We ran r²SCAN on Co3Sn2S2 (space group R-3m) and found that its bulk modulus is 113 GPa.
We ran r²SCAN on Ga3Al5Ge6SiAs9 (space group Cm) and found that its bulk modulus is 67 GPa.
We ran r²SCAN on Ba2Sc8Pd7Sb8S2 (space group P-4m2) and found that its shear modulus is 39 GPa and its Young's modulus is 102 GPa.
When CuRu2O6 (space group P-1) is calculated with r²SCAN+U, the volume is 13.1 Å³/atom.